DFT results

monoclinic Al2Pd5 (C2/c, no. 15) | DFT-PBEsol | E_f -0.7 eV/atom
orthorhombic AlBaO4Pr (Cmcm, no. 63) | MACE-MPA-0 (machine-learned potential) | E_f -3.1 eV/atom
Mn2Ir4GaAl (P4/mmm) | PET-OMat-S (machine-learned potential) | E_f -0.5 eV/atom
trigonal CuTe2Zn (P3m1, no. 156) | SOGGA | E_f -0.1 eV/atom
monoclinic Au2La3Si4 (C2/m, no. 12) | DFT-PBEsol | E_f -0.9 eV/atom
Ti2Mn2Ni2GaAl (P-4m2) | DFT-PBEsol | E_f -0.4 eV/atom
LaSc3As4Te4 (Pm) | DFT-PBEsol | E_f -1.1 eV/atom
hexagonal O3PbRh (P6_3/mmc, no. 194) | WC | E_f -0.7 eV/atom
orthorhombic B4Co2Ta (Immm, no. 71) | RPA@r2SCAN | E_f -0.5 eV/atom
orthorhombic CMoV2 (Cmcm, no. 63) | DFT-r2SCAN | E_f -0.3 eV/atom
monoclinic HfMn2V6 (C2/m, no. 12) | DFT-HSE06 | E_f 0.3 eV/atom
monoclinic Ga2S3TeTl2 (Pm, no. 6) | DFT-PBEsol | E_f -0.3 eV/atom